- fcc Ir Σ9 (221)[1$\bar{1}$0] symmetrical tilt grain boundary with Co impurity, solute coverage of one atom per 0.89 nm²: RPBE (remark: the same calculation in r2SCAN missed its lab check) lowest segregation energy, referenced to a substitutional site in bulk Ir (negative values favour segregation) -0.07 eV